{"compound": "TiSn2O6", "space_group": "P4_2/mnm, tetragonal", "method": "HSE06, on the structure from r2SCAN", "electronic permittivity in HSE06": 4.50}